First-principles data

[RPBE on rescaled PBEsol geometries] Ni (Fm-3m), solute Cd on the (111) surface, unreconstructed, with the A step (close-packed, with a square microfacet), on the vicinal (557) surface with terraces 12.0 Å wide, one Cd per 7.3 Å of step, with Cd in place of a step-edge Ni atom: magnetic moment of Cd = 0.0 μB